Calculated properties

DFT-r2SCAN run on amorphous indium-zinc oxide (2:1 In:Zn), In atom (with a share of the trapped electrons; neighbours O at 2.14, 2.23 and 2.45 Å; H at 1.97 Å; nearest metal In at 3.24 Å; 1.52 Å from the defect) at an O vacancy with one H 3.1 Å away (charge -1; as H on metal; the missing O was bonded to 3 In; the metals nearest to the vacant site are In at 1.5 Å, In at 2.1 Å, In at 2.4 Å, Zn at 2.4 Å and In at 3.6 Å) (remark: such values missed their lab check, which had only other elements; a learned potential made the glass; it may ionize in a larger cell; metals trap two of the electrons, and in HSE06 such forms are almost never as stable as charge +1; includes a lasting rearrangement of the glass) finished: C_Q (e²qQ/h) of ¹¹⁵In = 183 MHz, electric field gradient asymmetry parameter = 0.49
HSE06-D3(BJ)//r²SCAN+rVV10 with a CCSD(T) cluster correction run on Cl-passivated Si(001)-2×1, reaction P(SiH3)3(g) + Cl* → P(SiH3)2* + SiH3Cl(g) (exchange with a surface group; the two bonds swap partners) at a surface Si atom, computational cell spanning 2.36 nm^2 (remark: not checked against measurements; includes a rearrangement after desorption) finished: desorption energy of the gaseous byproduct = -0.25 eV
DD-r²SCAN run on w-aluminum nitride, native N interstitial, spin-polarized, total moment 1 μB at charge state 0 and 0 μB at charge state -1 (remark: such values missed their lab check) finished: spectral width of the emission at T = 0 K (h⁺ capture, initial q = -1) = 0.53 eV
r²SCAN+rVV10//rev-vdW-DF2 run on the reaction Rh(acac)(cod)* → Rh(cod)* + acac* on Rh(100), acac: acetylacetonate, cod: 1,5-cyclooctadiene (remark: this method puts whole depositions too far uphill) finished: ΔE_rxn (species adsorbed separately) = -0.17 eV
HSE06 on r²SCAN geometries run on amorphous Ga-Zn oxide (Ga:Zn = 1:1), Zn atom (bonded to 4 O at 1.91 to 2.00 Å), defect-free, quenched sample 3 (remark: such values missed their lab check; a learned potential made the glass) finished: ⁶⁷Zn quadrupolar coupling constant C_Q = -12.9 MHz
B2GP-PLYP-D3(BJ)//ωB97X-D3(BJ) run on gas-phase dissociative electron attachment e⁻ + TeMe(NEt2) → TeMe⁻ + NEt2 (remark: not checked against measurements) finished: 0 K thermochemical threshold energy = 0.09 eV
RPBE ΔSCF on r²SCAN+rVV10 geometries run on bare cubic TaN(100), distorted, O atom (bonded to C and Al, and to Ta of the surface) of intact adsorbed AlMe2(OiPr), coverage 0.65 per nm² (remark: not checked against measurements; the thin slab distorts; the surface is metastable, as it has a lower form; the slab is probably too thin, so it may be 0.4 eV off) finished: core-level O 1s binding-energy shift (relative to O bonded to C and Al in gaseous AlMe2(OiPr), after adding the adsorbate-free surface's work function) = -0.84 eV
r²SCAN+rVV10 run on α-cristobalite SiO2(101) surface with 4.9 single silanol groups per nm², band of the bend of OH bonded to In (mixed with the torsion of OH bonded to Si; the lower in wavenumber of 2 such; one mode per cell) at the reacting site after the step In-O-H* + HfCl4 → In-O-HfCl3* + HCl (earlier: InMe3 binds at O-H and loses Me as CH4, then H2O replaces the grafted group's Me with OH, releasing CH4 (twice)), slab model with a cell area of 1.6 nm² (remark: the product may have lower forms) finished: share of the assigned vibration in the band = 49 %
DFT-r2SCAN run on Zn4SeS3 [P-43m], P on Se's site, an ordered alloy (remark: this charge state isn't settled) finished: minimum P–S interatomic distance in charge state +1 = 2.23 Å, P displacement from the ideal lattice site, charge state +1 = 0.84 Å
DFT-r2SCAN run on Re (rhenium) [P6_3/mmc], substitutional Zn impurity finished: Bader charge on Zn = 0.11 e, Zn site moment, m(Zn) = 0 μ_B, Ω_rel = -1.2 Å^3, shortest Zn-Re interatomic distance = 2.74 Å
transition-state theory with Eckart tunneling on PBE0-D3(BJ)//ωB97X-D3(BJ) run on gas-phase ligand exchange between Ti(N(CH3)2)4 and SiH2I2 giving Ti(N(CH3)2)3I and SiH2IN(CH3)2 (remark: not checked against measurements; part of the path wasn't followed, so the barrier may be higher; overstated, as the saddle lies below the reactants) finished: log10 rate constant (cm3 molecule-1 s-1, 100 °C, high-P limit) = -16.1, log10 rate constant (cm3 molecule-1 s-1, 200 °C, high-P limit) = -16.3, log10 rate constant (cm3 molecule-1 s-1, 300 °C, high-P limit) = -16.4, log10 rate constant (cm3 molecule-1 s-1, 400 °C, high-P limit) = -16.5
binary-encounter-Bethe (BEB) theory on G0W0 levels//ωB97X-D3(BJ) run on gaseous MnBr(CO), name: bromo(carbonyl)manganese (remark: not checked against measurements) finished: maximum total electron-impact ionization cross section = 11.1 Å², peak position of the electron-impact ionization cross section = 78 eV